Calculated properties

formula; space group; case; functional; remark; result
wurtzite AlN with 8.33% Ca and 8.33% Hf on the cation sublattice; -; uniform switching path through layered-hexagonal, (0001) film, ε_biax = 0%, one quasirandom Al40Ca4Hf4N48 cell; GGA-PBEsol; "the same calculation in r2SCAN+rVV10 missed its lab check; real films switch at far lower fields"; "intrinsic coercive field from the path's steepest slope (forward) 28.5 MV/cm; intrinsic coercive field from the path's steepest slope (backward) 26.9 MV/cm"
α-cristobalite SiO2(101) slab bearing 4.9 single silanols (≡Si-OH) per square nanometer of surface; -; band of the Si-O stretch of OH bonded to Hf and Si (one mode per cell) at the reacting site after the step Hf-O-H* + Hf(NMe2)4 → Hf-O-Hf(NMe2)3* + HNMe2 (earlier: HfCl4 binds at O-H and loses Cl as HCl, then H2O replaces the grafted group's Cl with OH, releasing HCl (three times)), simulation cell of 1.6 nm²; rev-vdW-DF2; the product may have lower forms; mean length of the stretching bonds 1.680 Å
CH3OH* → CH3O* + H* on Ir(100); -; -; RPBE//rev-vdW-DF2; -; "activation barrier from the adsorbed reactant 0.68 eV; energy of the transition state relative to the gas-phase reactant 0.55 eV"
interstitial H near the Al2O3/Si(001) interface; -; 0.5 Å into the amorphous Al2O3 from interface 1, the upper (001) face of Si against Al2O3, bonded to 1 O at charge +1, bonded to 1 Al at charge -1; HISS; "one site in one model; its rebonding leaves an atom further out short of a bond; its depth differs with its charge; the same calculation in HSE06 missed its lab check"; effective correlation energy U (charge 0) -0.09 eV
rearranged form of bare monoclinic HfO2(001), then modified (O replaced by S: 8.5 per nm²); -; recoil ejection of Hf from the surface, kick along the outward normal to the Hf atom, which has 2 Hf-O and 4 Hf-S bonds to the surface and lies 1.38 Å below the highest atom, 1.06 nm² cell at 0 K; r2SCAN molecular dynamics; "not checked against measurements; may be off, as the trajectory didn't conserve energy well; it passes close to another atom; from the kinematics of one elastic head-on hit from behind, so not a sputtering threshold"; "minimum He ion energy to give the threshold recoil 160 eV; minimum Ne ion energy to give the threshold recoil 37.6 eV; minimum Ar ion energy to give the threshold recoil 23.0 eV; minimum Kr ion energy to give the threshold recoil 15.8 eV; minimum Xe ion energy to give the threshold recoil 14.1 eV; minimum electron energy to give the threshold recoil 673 keV"
aqueous [Ti(C4H3O5)(OH)3]²⁻; -; "distorted octahedral, singlet, ligand bound by 1 alcohol O and 2 carboxyl O; ligand, in any protonation state: L-malate"; B3LYP-D4/C-PCM with no outer waters; -; highest harmonic wavenumber 3817 cm-1
amorphous Ga-Zn-O with Ga:Zn = 1:5; -; "Zn atom (bonded to 4 O; 2.30 Å from the defect) at an O vacancy (charge 0; the missing O was bonded to 1 Ga and 3 Zn; nearest metals Ga at 1.4 Å, Zn at 1.7 Å, Zn at 2.0 Å, Zn at 2.3 Å and Zn at 3.4 Å)"; r²SCAN; "not checked against measurements; a learned potential made the glass; with the core hole its sign may differ"; "initial-state Zn 1s binding-energy shift (relative to its element's mean in the defect-free film) 0.36 eV; initial-state Zn 1s binding-energy shift (relative to the same atom without the defect) 0.22 eV"
reactant complex of the gas-phase abstraction Pt(acac)2 + NH2 → Pt(CH3C(O)CHC(CH2)O)(acac) + NH3; -; "doublet; acac: acetylacetonate"; ωB97M-V//ωB97X-D3(BJ); not checked against measurements; enthalpy at 298 K relative to the separated reactants -15.2 kJ/mol
amorphous In-Zn-O with In:Zn = 1:1; -; "H atom (of a hydroxyl; nearest O at 0.974 and 1.84 Å; its O has Zn at 2.05 Å (which has 5 O), Zn at 2.05 Å (4 O)) at interstitial H (charge -1; as a hydroxyl; nearest metals Zn at 2.5 Å, Zn at 2.7 Å, In at 2.8 Å, In at 2.8 Å and In at 3.0 Å)"; LAK on r2SCAN geometries; "such values missed their lab check, which had only other elements; a learned potential made the glass; it may ionize in a larger cell; metals trap two of the electrons, and in HSE06 such forms are almost never as stable as charge +1"; "quadrupole coupling C_Q of ²H 0.261 MHz; field-gradient asymmetry η 0.04"
polar orthorhombic Hf0.5Zr0.5O2 (space group 29) with cation-site Sr at 3.12% and compensating O vacancies on 1.56% of the O sublattice; -; (111) film, +1% biaxial strain, Zr16Hf15SrO63 SQS cell, homogeneous polarization switching via the tetragonal phase; r2SCAN+rVV10; -; "volume per cation site (at the transition state) 33.92 Å³; calculated band gap (at the transition state) 4.35 eV"
4H-CSi; -; gallium-vacancy pair (Ga(Si)–V(C)), 4H polytype, charge 0, spin 1/2, on the hexagonal site of Si and the quasi-cubic site of C, about Cs symmetry, nucleus: C with 4 Si at 1.87 to 1.89 Å, 4.88 Å from the atom with the most spin, mean of 2 alike; r2SCAN on HSE06 geometries; in a test radical the isotropic part was over 25% off the all-electron value; "isotropic ¹³C hyperfine coupling a 27.7 MHz; axial ¹³C hyperfine coupling b (A∥ = a + 2b) 2.93 MHz"
gas-phase protolysis WH2Cp2 + HBr → WH2CpBr + CpH; -; -; PBE0-D3(BJ)//ωB97X-D3(BJ); the same calculation in ωB97M-V missed its lab check on transition metals' reaction enthalpies; reaction enthalpy at 298 K 120.5 kJ/mol
alpha-quartz GeO2; P3121; Al on Ge's site, net spin 1 μB at charge 0 and 0 μB at charge -1; HISS; this method missed its lab check; "transition level above valence band (0/-1) 2.12 eV; transition level below conduction band (0/-1) 4.79 eV"
the gas-phase protolysis HfHF3 + H2 → HfH2F2 + HF; -; -; ωB97X-D3(BJ); -; "reaction entropy at 298 K and 1 bar 24.0 J/(mol K); zero-point contribution to the reaction enthalpy 8.3 kJ/mol"
reaction Ru(EtCp)(dmpd)(g) + 9 CH3OH(g) → Ru(s) + 9 CO(g) + 14 CH4(g); -; dmpd: 2,4-dimethylpentadienyl; r2SCAN+rVV10//rev-vdW-DF2; this method missed its lab check, putting depositions too far uphill; "electronic reaction energy 0.34 eV; reaction free energy with each gas at 1 bar (200 °C) -9.75 eV; reaction free energy with each gas at 1 bar (300 °C) -11.56 eV; reaction free energy with each gas at 1 bar (400 °C) -13.34 eV"
one B atom on defective freestanding ML 1H-WS2 (single S vacancy in the top plane); -; site it lands in, approaching from the top; r2SCAN+rVV10; -; "harmonic wavenumber of the guest with the sheet held still (highest mode) 590 cm-1; harmonic wavenumber of the guest with the sheet held still (2nd highest mode) 525 cm-1; harmonic wavenumber of the guest with the sheet held still (3rd highest mode) 494 cm-1"
β-Si3N4(0001) with 6.0 NH2 and 6.0 NH per nm²; -; "reaction N-Ta(NH2)(NMe2)3* + NH3 → N-Ta(NH2)2(NMe2)2* + HNMe2 (co-reactant's ligand exchange; following N-H* + Ta(NMe2)5 → N-Ta(NMe2)4* + HNMe2 and then N-Ta(NMe2)4* + NH3 → N-Ta(NH2)(NMe2)3* + HNMe2; the grafted Ta is bonded to one NH of the surface), 1.50 nm² cell"; transition-state theory on rev-vdW-DF2//r2SCAN+rVV10; r2SCAN+rVV10 missed its lab check on barriers; "log10 of the rate constant of crossing the barrier in s⁻¹ (from the adsorbed state, 300 °C) 7.1; log10 of the rate constant of crossing the barrier in s⁻¹ (from the adsorbed state, 400 °C) 8.0"
Ni3Al; Pm-3m; interstitial I, most stable site, I takes a site of Al and pushes that atom out, I next to 12 Ni, one Al atom moved from its own site to a site of Ni, host Ni displaced off the lattice sites; r²SCAN; run without spin, though r2SCAN would give the crystal moments; "Bader charge of I 0.07 e; Bader volume of I 16.6 Å³"
amorphous In-Ga-Zn oxide (In:Ga:Zn = 2:1:1); -; "O atom (bonded to 1 In and 2 Ga; 3.16 Å from the defect) at an O vacancy holding one H (charge -1; as H on metal; the missing O was bonded to 3 In and 1 Zn; nearest metals Zn at 1.7 Å, In at 1.9 Å, In at 2.0 Å, In at 2.4 Å and Ga at 3.7 Å)"; HSE06 on r2SCAN geometries; "such values missed their lab check; a learned potential made the glass; it may ionize in a larger cell; metals trap two of the electrons, and in HSE06 such forms are almost never as stable as charge +1"; quadrupole coupling C_Q of ¹⁷O 4.81 MHz
gas-phase oxidative addition CuCp + HCl → CuHCpCl; -; -; transition-state theory with Eckart tunneling on PBE0-D3(BJ)//ωB97X-D3(BJ); "the same calculation in ωB97M-V missed its lab check on rates; needs a change of spin, so may be far slower; may be far slower at low pressure; a path in another spin may be far faster"; "log10 of the rate constant in cm³ molecule⁻¹ s⁻¹ (100 °C, triplet path, high-pressure limit) -28.6; log10 of the rate constant in cm³ molecule⁻¹ s⁻¹ (200 °C, triplet path, high-pressure limit) -25.0; log10 of the rate constant in cm³ molecule⁻¹ s⁻¹ (300 °C, triplet path, high-pressure limit) -22.6; log10 of the rate constant in cm³ molecule⁻¹ s⁻¹ (400 °C, triplet path, high-pressure limit) -20.9"
the reaction AlH3(N(CH3)3)* → AlH3* + N(CH3)3* on Al-terminated θ-CuAl2(001) precovered with 1.1 hfac per nm²; -; 1.83 nm² cell, hfac: hexafluoroacetylacetonate; optB88-vdW//rev-vdW-DF2; "the same calculation in rev-vdW-DF2 missed its lab check on clean surfaces' barriers; the saddle has no imaginary mode on a rigid slab; the clean surface's cell may differ in width"; energy of the transition state less that on the clean surface, both relative to the gas 0.00 eV
bare GaAs(110); -; "reaction Si2Cl6 → SiCl3* + SiCl3* (dissociative adsorption; SiCl3 = trichlorosilyl), 1.35 nm² cell"; ωB97M-V//r2SCAN+rVV10; not checked against measurements; reaction energy (from the separated reactants to the product) -1.61 eV
the gas-phase dissociative electron attachment e⁻ + AlCl2(Me-amd) → AlCl(Me-amd) + Cl⁻; -; Me-amd: N,N'-dimethylacetamidinato; CCSD(T)//ωB97X-D3(BJ); not checked against measurements; thermochemical threshold energy at 0 K 1.83 eV
reaction SiF3-OAl(OH)2(H2O) + HF2⁻ (aqueous Si–O cleavage, Al silicate cluster model); -; plus 3 explicit H2O, etchant conc. 1 M, proceeding associatively; ωB97M-V/SMD//B3LYP-D4; "this method missed its lab check; includes the metal's uptake of water; the metal may hold too few waters; forms with a further bridge, which can be much lower, were left out"; "Gibbs energy of the reactant complex relative to the separated reactants (25 °C) -11.5 kJ/mol; Gibbs energy of the first transition state relative to the separated reactants (Si-F forms, 25 °C) -2.9 kJ/mol; Gibbs energy of the first intermediate relative to the separated reactants (adduct, 25 °C) -28.3 kJ/mol; Gibbs energy of the second intermediate relative to the separated reactants (adduct, 25 °C) -23.7 kJ/mol; Gibbs energy of the third transition state relative to the separated reactants (Si-F forms and 2 H transfers, 25 °C) -4.4 kJ/mol; Gibbs energy of the third intermediate relative to the separated reactants (adduct, 25 °C) -58.8 kJ/mol"
gaseous Mo(C2H4)(CO)2; -; name: dicarbonyl(ethylene)molybdenum; G0W0@ωB97X-D3(BJ)//ωB97X-D3(BJ); not checked against measurements; "binding energy of occupied level 1 (counted from the highest, with levels of like energy grouped) 7.3 eV; binding energy of occupied level 2 (counted from the highest, with levels of like energy grouped) 7.7 eV; binding energy of occupied level 3 (counted from the highest, with levels of like energy grouped) 8.1 eV; binding energy of occupied level 4 (counted from the highest, with levels of like energy grouped) 10.6 eV; binding energy of occupied level 5 (counted from the highest, with levels of like energy grouped) 12.7 eV; binding energy of occupied level 6 (counted from the highest, with levels of like energy grouped) 13.7 eV"
thermal ALD of Mo5Si3 on Si-terminated Mo5Si3(110) from MoOCl4, then SiCl4, then H2; -; doses: 10 Pa for 2 s then 100 Pa for 10 s then 100 Pa for 10 s, with 5 s purges; a mean-field microkinetic model on RPBE//rev-vdW-DF2 (worse than guessing on published processes); "this model missed its lab check; saturation is unsure, as dense layers rebuild the surface; no growth of Mo5Si3, with solid MoCl2 favoured; that may be false, as this functional puts deposition too far uphill"; "net Mo growth per cycle (100 °C) 0.00 atoms/nm²; net Si growth per cycle (100 °C) -0.017 atoms/nm²"
gaseous TaO2; -; name: tantalum dioxide; ωB97M-V//ωB97X-D3(BJ); lacks much of the ion's spin-orbit lowering; adiabatic electron affinity 2.30 eV
CO adsorbed on bare anatase TiO2(001); -; coverage 0.78 per nm², intact; r2SCAN+rVV10; "the real surface's reconstruction is left out; the surface is metastable, as it has a lower form; a bond of the surface opens"; "deformation energy of the surface 2.80 eV; deformation energy of the adsorbate 0.90 eV; interaction energy of the deformed adsorbate and surface -5.25 eV; nonlocal dispersion term of the adsorption energy -0.13 eV; zero-point energy change on adsorption 0.11 eV; highest harmonic wavenumber of the adsorbate 1480 cm-1"
Rh(Me-amd)(CO)2 adsorbed on Rh(111) precovered with 15.9 Zn per nm²; -; 1.57 nm² cell, Me-amd: N,N'-dimethylacetamidinate; optB88-vdW//rev-vdW-DF2; the same calculation in rev-vdW-DF2 missed its lab check on clean surfaces; adsorption energy (negative if bound) -1.45 eV
HfO4Zr; Pc, no. 7; carbon-lanthanum pair (C(O)–La(Hf)), polar orthorhombic phase, alternating Hf/Zr (001) layers, charge state +1, O site coordinated by 2 Hf (2.12–2.24 Å) and 2 Zr (2.15–2.26 Å); r²SCAN; -; "Bader charge of O (one atom 2.4 Å from the defect's centre) -1.33 e; Bader charge of O (one atom 2.5 Å from the defect's centre, the lower in value of 2 sorts there) -1.33 e; Bader charge of O (one atom 2.5 Å from the defect's centre, the higher in value of 2 sorts there) -1.21 e; Bader charge of O (one atom 2.6 Å from the defect's centre) -1.30 e; Bader charge of O (one atom 2.7 Å from the defect's centre, the lower in value of 2 sorts there) -1.35 e; Bader charge of O (one atom 2.7 Å from the defect's centre, the higher in value of 2 sorts there) -1.23 e"
interstitial F at the Si-terminated NiSi2(111)–Ta-terminated WC-type TaN(0001) coincidence boundary; -; areal solute density 1/0.88 nm⁻², commensurate 7:12 surface cells, θ = 10.9°, ε(TaN) = -1%, -1%; r²SCAN; "this method missed its lab check; an idealized interface, with no sites tried inside the TaN; the host has moments that may be an artifact; the conductor would break within itself first"; "Rice-Wang change in the work of separation per solute atom (negative if embrittling) (solute on the NiSi2 fracture surface) -2.24 eV; change in the work of separation per area (solute on the NiSi2 fracture surface) -0.41 J/m²"
NV; P-6m2, no. 187; vacancy-assisted tin migration, replacing vanadium, with a vanadium-site vacancy as its partner; RPBE on r2SCAN geometries; "not checked against measurements; a structure wasn't relaxed in its final electronic state"; solute-vacancy binding energy (positive if they attract) 0.65 eV